Q: What does PBEsol+DMFT give for Ni₂AuSn₄ (space group #166) (+3.6% biaxial strain parallel to (112̄0))?
A: The calculated VBM–CBM gap is 0.00 eV.

Task: estimate the DFT (PBEsol) result for BeCN₂ (space group #122) (+0.75% biaxial strain parallel to (001)).
Answer: calculated VBM–CBM gap 4.31 eV

Q: What does DFT-LDA give for Ca₂CoNi₃ (space group #12) (using the Ca₂CoPt₃ cell parameters)?
A: The calculated VBM–CBM gap is 0.00 eV.

Q: What does DD-r²SCANH give for Rb₂NaCoH₆ (space group #164) ([0001], [11̄00] shear strain component = +2.4%)?
A: The calculated VBM–CBM gap is 6.14 eV.

Task: estimate the DFT (PBEsol) result for Ag₆BiPO₈ (space group #146).
Answer: calculated VBM–CBM gap 0.00 eV

Task: estimate the DFT (PBEsol) result for γ-magnesium hydride (space group #60) ([010] axis strained uniaxially by +1.6%).
Answer: calculated VBM–CBM gap 3.48 eV

Task: estimate the DFT (PBEsol) result for cesium hexafluoroiridate(IV) (space group #225) (+1% biaxial strain parallel to (111)).
Answer: calculated VBM–CBM gap 0.00 eV

Q: What does HSE06 hybrid DFT give for Ta₃Nb₂C₅ (space group #71) (+2.25% equibiaxial strain in (010), other strain components zero)?
A: The calculated VBM–CBM gap is 0.00 eV.

Task: estimate the HSE06 hybrid DFT result for omega-phase titanium.
Answer: calculated VBM–CBM gap 0.00 eV
As measured, Ti (P63/mmc) has a band gap of 0 eV (a metal, no gap).

Q: What does B3PW91 give for HgMnF6 (space group C2/m)?
A: The calculated VBM–CBM gap is 4.62 eV.

Task: estimate the DD-r²SCANH result for InAl3STe5 (space group Cm) (at 4.5 GPa).
Answer: calculated VBM–CBM gap 1.23 eV

Q: What does GW (G₀W₀@r²SCAN) give for Sn4H8N2S2 (space group C2/c)?
A: The calculated VBM–CBM gap is 2.74 eV.

Task: estimate the HSE06 hybrid DFT result for TiRu₂Ga (space group #225) (using the TiCo₂Ga cell parameters).
Answer: calculated VBM–CBM gap 0.00 eV

Task: estimate the HSEsol result for HfTi5Sn4 (space group P4/m).
Answer: calculated VBM–CBM gap 0.00 eV

Task: estimate the HSE06 hybrid DFT result for DyRu₂BP (space group #63).
Answer: calculated VBM–CBM gap 0.00 eV

Task: estimate the LDA (VWN) result for MgCdS₂ (space group #123) (at p = 12 GPa).
Answer: calculated VBM–CBM gap 0.00 eV